Calculated properties

[PBEsol] molybdenum monoboride (MoB) (space group I41/amd), (110) slab, 5.5 Å film: mean nearest-neighbour distance = 2.038 Å, z_max − z_min of the slab's atomic positions = 4.361 Å, shortest interatomic distance = 1.804 Å
[PBEsol] dhcp cobalt metal, (0001) slab, 9.9 Å film: mean nearest-neighbour distance = 2.400 Å, z_max − z_min of the slab's atomic positions = 7.851 Å, shortest interatomic distance = 2.388 Å
[PBE] fluorite-type CoSi2 (space group Fm-3m), (111) surface, 18.6 Å film: mean nearest-neighbour distance = 2.316 Å, z_max − z_min of the slab's atomic positions = 16.88 Å, shortest interatomic distance = 2.294 Å
[PBEsol] Ti2CSi (space group Imm2), (100) slab, 7.3 Å film: mean nearest-neighbour distance = 2.095 Å, z_max − z_min of the slab's atomic positions = 6.292 Å, shortest interatomic distance = 1.899 Å
[PBE] ordered InAs0.75Sb0.25 (space group P3m1), (11-20) slab, 8.9 Å film: mean nearest-neighbour distance = 2.675 Å, z_max − z_min of the slab's atomic positions = 7.729 Å, shortest interatomic distance = 2.626 Å
[PBE+D3(BJ)] ordered In0.5Ga0.5S0.5Se0.5 (space group R3m), freestanding sheet, 1 layer: mean nearest-neighbour distance = 2.514 Å, out-of-plane distance between the outermost atoms = 5.051 Å, lattice parameter along the a axis = 3.799 Å
[PBEsol] CoCu (space group R-3m), (11-20) surface, 6.1 Å film: mean nearest-neighbour distance = 2.368 Å, z_max − z_min of the slab's atomic positions = 4.905 Å, shortest interatomic distance = 2.275 Å
[PBE] brezinaite (Cr3S4) (space group C2/m), (001) slab, 16.2 Å film: mean nearest-neighbour distance = 2.319 Å, z_max − z_min of the slab's atomic positions = 15.19 Å, shortest interatomic distance = 2.170 Å
[PBEsol] LiC6 (space group P6/mmm), (10-10) slab, 7.5 Å film: mean nearest-neighbour distance = 1.486 Å, z_max − z_min of the slab's atomic positions = 6.107 Å, shortest interatomic distance = 1.292 Å
[PBE] MnP-type palladium monosilicide, (001) slab, 9.3 Å film: mean nearest-neighbour distance = 2.440 Å, z_max − z_min of the slab's atomic positions = 8.160 Å, shortest interatomic distance = 2.415 Å
[PBEsol] ScNbC2 (space group R-3m), (11-20) slab, 4.8 Å film: mean nearest-neighbour distance = 2.159 Å, z_max − z_min of the slab's atomic positions = 3.132 Å, shortest interatomic distance = 2.115 Å
[r2SCAN] HfNi2Sb (space group P63/mmc), (10-10) slab, 10.8 Å film: mean nearest-neighbour distance = 2.483 Å, z_max − z_min of the slab's atomic positions = 9.273 Å, shortest interatomic distance = 2.333 Å
[PBEsol] RuCoSi2 (space group P21), (100) slab, 9.1 Å film: mean nearest-neighbour distance = 2.301 Å, z_max − z_min of the slab's atomic positions = 7.938 Å, shortest interatomic distance = 2.282 Å
[rev-vdW-DF2] FeAlO2Cl2 (space group Pmm2), sheet, 1 layer (remark: not the ground state): mean nearest-neighbour distance = 2.052 Å, out-of-plane distance between the outermost atoms = 5.165 Å, lattice parameter along the a axis = 3.202 Å, unit-cell edge length b = 3.699 Å
[PBEsol] ordered TiSi0.5Ge0.5 (space group P-6m2), (010) slab, 7.0 Å film: mean nearest-neighbour distance = 2.443 Å, z_max − z_min of the slab's atomic positions = 5.273 Å, shortest interatomic distance = 2.389 Å
[PBEsol] orthorhombic dicadmium stannate, (010) slab, 5.0 Å film: mean nearest-neighbour distance = 2.084 Å, z_max − z_min of the slab's atomic positions = 3.490 Å, shortest interatomic distance = 2.051 Å
[PBEsol] FeB-type titanium monosilicide (space group Pnma), (010) slab, 3.6 Å film: mean nearest-neighbour distance = 2.470 Å, z_max − z_min of the slab's atomic positions = 2.096 Å, shortest interatomic distance = 2.383 Å
[r2SCAN] Na3BiO4 (space group I-42m), (100) slab, 13.1 Å film: mean nearest-neighbour distance = 2.090 Å, z_max − z_min of the slab's atomic positions = 12.26 Å, shortest interatomic distance = 1.980 Å
[PBEsol] CoFe (space group Cmmm), (010) slab, 8.0 Å film: mean nearest-neighbour distance = 2.386 Å, z_max − z_min of the slab's atomic positions = 6.120 Å, shortest interatomic distance = 2.350 Å
[PBEsol] TiTaGe2Si2 (space group F222), (110) surface, 6.3 Å film: mean nearest-neighbour distance = 2.456 Å, z_max − z_min of the slab's atomic positions = 5.951 Å, shortest interatomic distance = 2.409 Å
[PBEsol] Nb2CN (space group P3m1), (11-20) slab, 4.9 Å film: mean nearest-neighbour distance = 1.994 Å, z_max − z_min of the slab's atomic positions = 3.463 Å, shortest interatomic distance = 1.980 Å
[PBE] CuInS2 (space group P63/mmc), (11-20) surface, 9.8 Å film: mean nearest-neighbour distance = 2.254 Å, z_max − z_min of the slab's atomic positions = 8.151 Å, shortest interatomic distance = 2.109 Å
[PBEsol] body-centered cubic columbium, (111) slab, 8.5 Å film: mean nearest-neighbour distance = 2.673 Å, z_max − z_min of the slab's atomic positions = 6.908 Å, shortest interatomic distance = 2.573 Å
[PBEsol] InGaPSb (space group P3m1), (11-20) surface, 4.2 Å film: mean nearest-neighbour distance = 2.422 Å, z_max − z_min of the slab's atomic positions = 2.852 Å, shortest interatomic distance = 2.301 Å
[PBEsol] magnesium orthostannate (Mg2SnO4) (space group Pbam), (010) slab, 9.8 Å film: mean nearest-neighbour distance = 1.974 Å, z_max − z_min of the slab's atomic positions = 8.194 Å, shortest interatomic distance = 1.869 Å
[PBE] Ta2Ga3, (100)-cut slab, about 10 Å thick ({310} on the underlying cubic axes), with Zn for the outermost Ga: mean nearest-neighbour distance = 2.712 Å, out-of-plane distance between the outermost atoms = 8.716 Å, distance from a substituted site to the nearest host atom in the film = 2.641 Å
[PBEsol] ordered TaGa0.5Al0.5 (space group Pmmm), (110) slab, 11.6 Å film: mean nearest-neighbour distance = 2.762 Å, z_max − z_min of the slab's atomic positions = 9.759 Å, shortest interatomic distance = 2.721 Å
[PBEsol] Ni2In3, (0001) film, about 10 Å thick, with Ga for the outermost In: mean nearest-neighbour distance = 2.523 Å, out-of-plane distance between the outermost atoms = 8.445 Å, distance from a substituted site to the nearest host atom in the film = 2.416 Å
[r2SCAN] silicon monophosphide (SiP), freestanding sheet: mean nearest-neighbour distance = 2.262 Å, out-of-plane distance between the outermost atoms = 4.665 Å, lattice parameter along the a axis = 3.520 Å, unit-cell edge length b = 20.47 Å, avg. distance from Si to its 4 NNs = 2.287 Å
[PBE] CaMnSi (space group P4/nmm), (100) slab, 9.8 Å film: mean nearest-neighbour distance = 2.553 Å, z_max − z_min of the slab's atomic positions = 8.256 Å, shortest interatomic distance = 2.287 Å
[PBEsol] hexagonal gallium mononitride, (10-10) slab, 11.0 Å film: mean nearest-neighbour distance = 1.891 Å, z_max − z_min of the slab's atomic positions = 9.155 Å, shortest interatomic distance = 1.812 Å
[PBEsol] Fe4Ni (space group I4/m), (110) slab, 8.8 Å film: mean nearest-neighbour distance = 2.402 Å, z_max − z_min of the slab's atomic positions = 7.812 Å, shortest interatomic distance = 2.384 Å